r2SCAN+rVV10 predicts that monoclinic Ga5CuTe8 in C2 has an energy above hull of 0.0 meV/atom, a cohesive energy of 3.18 eV/atom, a density of 5.72 g/cm³ and a formation energy with spin-orbit coupling of -0.362 eV/atom.